First-principles data

compound, symmetry, functional, remark, volume [A^3/atom]
monoclinic Fe2Co5Ni2Pd3, C2/m, EAM (force field), -, 12.3
CdHgZn2Te4, Cm, PET-OMat-S (machine-learned potential), -, 33.0
Co2Pt6Ni, Fmmm, DFT-PBEsol, -, 13.7
double perovskite MgLa2ZrO6, -, DFT-PBEsol, -, 13.1
Nb4AgSnC2, P-6m2, PET-MAD-S 1.6 (machine-learned potential), -, 15.4
PtCo2RuAl4, I4/mmm, DFT-r2SCAN, -, 12.6
monoclinic MgInSiN3, Cc, DFT-HSE06, -, 12.0
tetragonal SrTiSn2O6, P4mm, DFT-PBEsol, -, 12.9
Y2Cu6Al, P-3m1, DFT-PBEsol, -, 15.6
Mo2As2P, Imm2, PET-MAD-S 1.6 (machine-learned potential), -, 16.9
orthorhombic CdZn4S5, Imm2, PET-MAD-S 1.6 (machine-learned potential), -, 20.6
tetragonal Sr4PbSe5, I4/m, DFT-r2SCAN, -, 30.6
tetragonal Ga2SiS, I-42d, DFT-PBEsol, doubtful: two programs disagree under PBEsol, 21.7
orthorhombic MgZnIn4Si2N8, Amm2, DFT-PBEsol, -, 12.8
orthorhombic Cs2K2Ta3BiO12, Fmmm, MACE-MPA-0 (machine-learned potential), -, 14.3
Pb3CdSSe3, P4mm, DFT-r2SCAN, -, 27.3
orthorhombic YIrGe, Pnma, PET-MAD-S 1.6 (machine-learned potential), -, 18.6
monoclinic In2Al6AsPSb6, Cm, DFT-HSE06, -, 28.6
triclinic RaI2Br2, P1, DFT-PBEsol, -, 38.5
Co3NiSe7S, Cm, rVV10, -, 18.5
monoclinic neodymium dioxide, C2/m, PET-OMat-S+D3(BJ) (machine-learned potential), -, 14.5
rhombohedral Pb4SnS4Te, R3m, PET-OMAD-S (machine-learned potential), -, 26.7
Al4AsSb3, I-42m, DFT-r2SCAN, -, 27.7
CaPd4Ga6, P-6m2, DFT-r2SCAN, -, 17.0